Calculated properties

| formula | space group | case | theory | remark | result |
|---|---|---|---|---|---|
| YTe | #194 | - | DFT-PBE | - | cell length a 4.233 Å; cell length c 7.608 Å; calculated density 6.090 g/cm³; mean nearest-neighbour (NN) spacing 3.097 Å; closest atom–atom distance 3.097 Å |
| double perovskite Ba2CaIrO6 | - | Ir-site Sb, 1/4 substitution | DFT-PBE | not the ground state | cell length a 8.492 Å; mean distance between the dopant and its 6 nearest neighbours 2.010 Å; relative variation of the volume per atom 0.903 % |
| Ga2AlPAs2 | I-4m2 | - | DFT-PBEsol | - | cell length a 3.954 Å; cell length c 16.78 Å |
| Ni2B | #140 | B-site P, 1/8 substitution | DFT-PBEsol | - | cell length a 4.971 Å; cell length c 4.257 Å; mean distance between the dopant and its 10 nearest neighbours 2.211 Å; relative variation of the volume per atom 3.267 % |